First-principles data

monoclinic HfO2 (-111) surface after fluorination (18.3 × 10¹⁴ F atoms/cm²), F atom (bonded to Mo; F-Mo 1.82 Å; one of 4 alike) of intact adsorbed MoF6, coverage 0.76 per nm² | r2SCAN on r2SCAN+rVV10 geometries (remark: the surface is metastable, as it has a lower form; a bond of the surface opens; less sure, as electrons probably drifted into a level that the hole pulls down) | Bader charge of F (with the core hole, counting its charge) 0.07 e | adsorbate's gain of Bader electrons with the core hole (which overstates the charge transfer) 0.08